Simulation summary

compound	symmetry	system	method	remark	result
Pd2Ga9Pb	P1, triclinic	middle dopant–dopant configuration	PBEsol	doubtful	electronic DOS in a window of about ±0.4 eV centered on the Fermi energy 0.295 states/eV per atom
Hf2CuAl3	R-3m, rhombohedral	Zn substitutional on Al, sublattice concentration 1/12	LDA	-	electronic DOS in a window of about ±0.4 eV centered on the Fermi energy 0.727 states/eV per atom
PtNiCu6	P4/mmm, tetragonal	-	PBEsol	doubtful	electronic DOS in a window of about ±0.4 eV centered on the Fermi energy 0.517 states/eV per atom
TaNbC2	R-3m, rhombohedral	P substitutional on C, sublattice concentration 1/14	r2SCAN	-	electronic DOS in a window of about ±0.4 eV centered on the Fermi energy 0.330 states/eV per atom
V2Al5	P4/mbm, tetragonal	-	WC	-	electronic DOS in a window of about ±0.4 eV centered on the Fermi energy 0.598 states/eV per atom
fluorite-type LuH2	Fm-3m	C substituting for H, 1 in 16	PW91	-	electronic DOS in a window of about ±0.4 eV centered on the Fermi energy 0.154 states/eV per atom
YNbSi4	C2, monoclinic	-	PBE	doubtful: the average over energy may be far from the value at the Fermi level itself, and can even change the other way	electronic DOS in a window of about ±0.4 eV centered on the Fermi energy 0.267 states/eV per atom
BePbP2	R3m, rhombohedral	-	PBEsol	-	electronic DOS in a window of about ±0.4 eV centered on the Fermi energy 0.106 states/eV per atom
1T-titanium diselenide	P-3m1, trigonal	As substitutional on Se, sublattice concentration 1/18	r²SCAN+D3(BJ)	-	electronic DOS in a window of about ±0.4 eV centered on the Fermi energy 0.237 states/eV per atom
Hf5Zr2N7	Immm, orthorhombic	O substitutional on N (site 3 of 4), x_O = 14.3%	LAK	-	electronic DOS in a window of about ±0.4 eV centered on the Fermi energy 0.315 states/eV per atom
Ti2SSe3	P3m1, trigonal	W substitutional on Ti (next to 6 Se), sublattice concentration 1/8	GFN1-xTB (tight binding)	doubtful: it relaxed to a cell whose proportions differ from the given one's by over 8%	electronic DOS in a window of about ±0.4 eV centered on the Fermi energy 0.886 states/eV per atom
ThCoSn	P-62m, hexagonal	In substitutional on Sn, sublattice concentration 1/9	PBEsol	-	electronic DOS in a window of about ±0.4 eV centered on the Fermi energy 0.524 states/eV per atom
Ti2Ru2IrRhAl2	I4mm, tetragonal	-	r2SCAN	-	electronic DOS in a window of about ±0.4 eV centered on the Fermi energy 0.261 states/eV per atom; Voigt–Reuss–Hill shear modulus 118.0 GPa; Young's modulus E in the Hill approximation 302.4 GPa; mixing energy relative to TiRuRhAl and TiRuIrAl in the P4mm structure -4.925 meV atom⁻¹; Poisson's ratio (Voigt–Reuss–Hill average) 0.281; longitudinal acoustic velocity (polycrystalline average) 6.346 km/s
TaWMoP3	P3m1	neutral W vacancy, 24-atom cell	optB88-vdW	-	electronic DOS in a window of about ±0.4 eV centered on the Fermi energy 0.399 states/eV per atom
hcp Zn	P63/mmc	-	LDA	-	electronic DOS in a window of about ±0.4 eV centered on the Fermi energy 0.209 states/eV per atom
HfZr2CN2	P3m1	neutral Zr vacancy (next to 6 N), 24-atom cell	PBEsol	-	electronic DOS in a window of about ±0.4 eV centered on the Fermi energy 0.184 states/eV per atom
Sn2SiGe5	Ima2	-	PBEsol	-	electronic DOS in a window of about ±0.4 eV centered on the Fermi energy 0.106 states/eV per atom
Co3Ni3P4	Pmm2, orthorhombic	-	PBEsol	doubtful: the average over energy may be far from the value at the Fermi level itself, and can even change the other way	electronic DOS in a window of about ±0.4 eV centered on the Fermi energy 0.420 states/eV per atom
SrNi2As2	I4/mmm, tetragonal	+3% biaxial strain in the (001) plane, indexed on the ordered cell	PBE	-	electronic DOS in a window of about ±0.4 eV centered on the Fermi energy 0.599 states/eV per atom
WMo2TaN4	P-6m2, hexagonal	Mn substitutional on Mo, sublattice concentration 1/8	r²SCAN+rVV10	-	electronic DOS in a window of about ±0.4 eV centered on the Fermi energy 0.295 states/eV per atom; degree of spin polarisation around E_F 0.59 %; net spin magnetisation per cell 2.589 μ_B; max. atomic spin moment m_s 3.555 μ_B
Sn4S3Se4Te	P3m1, trigonal	-	r²SCAN+D3(BJ)	-	electronic DOS in a window of about ±0.4 eV centered on the Fermi energy 0.112 states/eV per atom
Ti2CuAl	Cmmm, orthorhombic	Zr substitutional on Ti, x_Zr = 12.5%	PBE	-	electronic DOS in a window of about ±0.4 eV centered on the Fermi energy 0.912 states/eV per atom
Se7S	I4/mmm, tetragonal	-	PBEsol	-	electronic DOS in a window of about ±0.4 eV centered on the Fermi energy 0.546 states/eV per atom
MnCoAlSi	F-43m, cubic	-	revPBE	doubtful	electronic DOS in a window of about ±0.4 eV centered on the Fermi energy 0.692 states/eV per atom
Cs2TaCl6	Fm-3m, cubic	Bi substitutional on Ta, sublattice concentration 1/4	LDA	doubtful: the average over energy may be far from the value at the Fermi level itself, and can even change the other way	electronic DOS in a window of about ±0.4 eV centered on the Fermi energy 0.322 states/eV per atom
NbCrP	Pnma	-	r2SCAN	-	electronic DOS in a window of about ±0.4 eV centered on the Fermi energy 0.476 states/eV per atom; degree of spin polarisation around E_F 9.78 %; max. atomic spin moment m_s 1.760 μ_B
TiVTe4	-	Sb substitutional on Te (next to 1 Ti and 2 V) in a sheet, sublattice concentration 1/24	r2SCAN	-	electronic DOS in a window of about ±0.4 eV centered on the Fermi energy 0.466 states/eV per atom; degree of spin polarisation around E_F 37.99 %; max. atomic spin moment m_s 1.628 μ_B
Pb3C2Ge	C222_1, orthorhombic	-	PBEsol	-	electronic DOS in a window of about ±0.4 eV centered on the Fermi energy 0.158 states/eV per atom
CSi3	R3m, rhombohedral	-	PBE	doubtful	electronic DOS in a window of about ±0.4 eV centered on the Fermi energy 0.206 states/eV per atom
B32 LiGa	-	neutral Li vacancy, supercell of 32 atoms	rev-vdW-DF2	-	electronic DOS in a window of about ±0.4 eV centered on the Fermi energy 0.092 states/eV per atom
WN (tungsten mononitride)	P6_3mc, hexagonal	(10-10) surface, 5.0 Å thick film	PBE	doubtful	electronic DOS in a window of about ±0.4 eV centered on the Fermi energy 0.793 states/eV per atom
PdTa2S3Se3	-	2D sheet	PBEsol	-	electronic DOS in a window of about ±0.4 eV centered on the Fermi energy 0.184 states/eV per atom